Computed values

rock-salt ZrN(1 1 0) surface, slab thickness = 9.8 Å / LDA+SOC / density of states within about 0.2 eV of the Fermi level: 0.370 states/eV per atom
Janus PtSSe (P3m1), sheet, 2 layers / DFT (LDA) / cleavage energy: 0.44 J/m²
C40 NbSi2 (P6222), (0001) surface, 6.6 Å film / DFT-PBE / surface energy: 2.26 J/m²
VOBr (Pmmn), sheet, 2 layers / PBE+D3(BJ) / mean distance to the nearest neighbour: 2.133 Å / height between the outermost atoms: 13.76 Å / mean spacing of the layers: 8.316 Å
Cs2O (R-3m), (11-20) surface, 4.3 Å film / PBE+D3(BJ) / electron affinity: 1.35 eV; vs experimental value: Cs2O (R-3m): electron affinity 0.6 eV
CdNiS2 (P3m1) / PET-OMat-S (machine-learned potential) / elastic constant C44: 10.62 GPa / Poisson's ratio (Hill average): 0.387
monoclinic Mo1 Se1 Te3 W1 (P2<sub>1</sub>/m, no. 11), free-standing 2D crystal, layer count 2 / r2SCAN+rVV10 / ionization energy: 5.16 eV
6H-ZnS(10-10) surface, slab thickness = 11.1 Å / HSE06@PBE / computed smallest direct gap: 1.996 eV; vs experimental value: bulk ZnS (6H, P63mc): band gap 3.84 eV
Zn3CdTe2Se2 (Fmm2) / DFT-HSE06 (remark: doubtful: it includes the strain energy of another functional's geometry) / energy of mixing from Cd2TeSe and Zn2TeSe in the P-4m2 structure: 6.115 meV/atom
trigonal Ga4 S1 Se3 (P3m1, no. 156), Zn<sub>Ga</sub> (site 4 of 4), sublattice concentration 1/16 / PBE+D3(BJ) / lattice constant a: 3.756 Å / lattice constant c: 15.44 Å / mean distance from the doped site to its 4 nearest neighbours: 2.434 Å / change in volume per atom: -1.260 %
stishovite (SiO<sub>2</sub>), (1 1 0)-oriented surface, slab thickness = 5.9 Å / DFT-r2SCAN / mean distance to the nearest neighbour: 1.694 Å / distance between the film's outermost nuclei: 5.487 Å / shortest distance between two atoms: 1.654 Å
trigonal Te(0001) surface, slab thickness = 13.9 Å / DFT-PBEsol / work function: 4.56 eV; vs experimental value: Te (P3121): work function 4.7 eV (contact potential)